DFT results

[r²SCAN] CsKTeI4 (space group Pmmm): calculated density = 3.83 g/cm³, formation energy ΔE_cp relative to the most competing phases = 52 meV/atom, E_coh per atom = 2.31 eV/atom
[PBE] magnesium tellurite (space group P21/c): calculated density = 4.40 g/cm³, formation energy ΔE_cp relative to the most competing phases = 13 meV/atom, E_coh per atom = 4.38 eV/atom